Simulation summary

Formula & Symmetry & System & Functional & Remark & Work function φ [eV] \\
\hline
tetragonal Ti$_2$Ag$_5$(110) surface & I4/mmm, tetragonal & 10.2 Å film & BEEF-vdW & - & 4.2 \\
tetragonal Ca$_4$In$_2$O(110) surface & I4$_1$/amd, tetragonal & 8.6 Å film & DFT (r2SCAN) & - & 2.8 \\
cubic Nb$_2$CrMn(110) surface & Fm$\bar{3}$m, cubic & 6.5 Å film & MGGAC & - & 4.6 \\
monoclinic Ag$_5$Cu$_3$(100) surface & C2/m, monoclinic & 13.5 Å film & v2-sregTM & - & 4.4 \\
orthorhombic NbMo$_4$(010) surface & Fmmm, orthorhombic & 6.7 Å film & hybrid DFT (HSE06) & - & 4.8 \\
trigonal MgIn$_6$Sn$_2$(11$\bar{2}$0) surface & P$\bar{3}$m1, trigonal & 10.3 Å film & hybrid DFT (HSE06) & - & 3.8 \\
monoclinic IrSiTe(001) surface & P2$_1$/c, monoclinic & 8.7 Å film & DFT (r2SCAN) & - & 4.8 \\
AlSnS2 & I4/mcm & (100) surface, 15.6 Å film & v2-sregTM & doubtful & 4.4 \\
tetragonal FeCoGa(100) surface & I4mm, tetragonal & 4.3 Å film & DFT (r2SCAN) & - & 3.9 \\
TiCoNiCu & P4mm & (110) surface, 6.3 Å film & DFT (LDA) & - & 4.9 \\
tetragonal Rh$_3$Pt(100) surface & I4/mmm, tetragonal & 5.7 Å film & DFT (PBEsol) & - & 5.2 \\
LaPb & I41/amd & (001) surface, 22.1 Å film & HSE12 & - & 2.9 \\
monoclinic Mg$_5$Ga$_2$(001) surface & C2/c, monoclinic & 6.8 Å film & DFT (r2SCAN) & - & 3.9 \\
Pt$_3$TeS$_4$Se & - & I dopant on a S site (site 1 of 2) in a sheet, 1 in 16 & hybrid DFT (HSE06) & doubtful & 4.2 \\
RuIr & Pmma & (001) surface, 18.8 Å film & r2SCAN+rVV10 & - & 5.4 \\
orthorhombic MgTiAu$_4$(010) surface & Cmmm, orthorhombic & 17.2 Å film & DFT (PBEsol) & - & 5.0 \\